* rhombohedral InAlO3 [R3m]: LDA G_VRH 92.87 GPa, modulus of elasticity (Hill average) 242.2 GPa, c11 314.6 GPa, c12 161.4 GPa, c13 137.9 GPa
* rutile SnO2 [P42/mnm]: r2SCAN G_VRH 99.60 GPa, modulus of elasticity (Hill average) 258.9 GPa, c11 261.8 GPa, c12 181.6 GPa, c13 159.4 GPa; vs expt.: shear modulus = 101.8 GPa (cassiterite (rutile structure), 298 K, isotropic average), Young's modulus = 263 GPa (298 K), C11 = 261.7 GPa (cassiterite (rutile structure), 298 K), C12 = 177.2 GPa (cassiterite (rutile structure), 298 K), C13 = 155.5 GPa (cassiterite (rutile structure), 298 K)
* orthorhombic ordered InSe0.5S0.5 [Pmn2_1]: MACE-MPA-0 (machine-learned potential) G_VRH 11.30 GPa, modulus of elasticity (Hill average) 28.59 GPa, ν_VRH 0.266, vL (polycrystal) 2.601 km/s, isotropic aggregate VS 1.470 km/s, θD^el 162.1 K
* α-cristobalite SiO2 [P41212]: PBE+D3(BJ) G_VRH 40.86 GPa, modulus of elasticity (Hill average) 82.02 GPa, energy relative to the P3221 phase 18.67 meV atom⁻¹, ν_VRH 0.004, vL (polycrystal) 5.661 km/s; vs expt.: shear modulus = 39.1 GPa (α-cristobalite, 298 K, isotropic average), Young's modulus = 65.17 GPa (α-cristobalite, 298 K, isotropic aggregate average from single-crystal elastic constants), Poisson's ratio = -0.166 (low cristobalite); SiO2 (amorphous): longitudinal speed of sound = 5900 m/s, or 5.9 km/s (silica glass)
* tetragonal ordered InAs0.5Sb0.5 [P-4m2]: PET-OMat-S (machine-learned potential) G_VRH 21.00 GPa, modulus of elasticity (Hill average) 54.33 GPa, c11 77.14 GPa, c12 21.05 GPa, c13 34.46 GPa, c33 60.87 GPa
* cubic BaTiO3 [Pm-3m]: SevenNet-0 (machine-learned potential) G_VRH 98.24 GPa, modulus of elasticity (Hill average) 244.7 GPa, c11 273.9 GPa, c12 103.2 GPa, c44 107.9 GPa; vs expt.: Young's modulus = 120 GPa (cubic, ceramic, above Tc), C11 = 214 GPa (cubic), C12 = 140 GPa (cubic), C44 = 119 GPa (cubic); BaTiO3 (P4mm): shear modulus = 38 GPa (ceramic, 298 K, about 99% dense, ultrasonic)
* cubic double perovskite Ba2AgO6I: PBEsol (remark: doubtful) G_VRH 34.03 GPa, modulus of elasticity (Hill average) 91.97 GPa, c11 143.4 GPa, c12 82.90 GPa, c44 36.81 GPa, ν_VRH 0.351
* Sc4AlN5 [R-3m]: PET-OMat-S (machine-learned potential) G_VRH 139.2 GPa, modulus of elasticity (Hill average) 338.7 GPa, c11 397.6 GPa, c12 111.6 GPa, c13 85.44 GPa, c33 432.1 GPa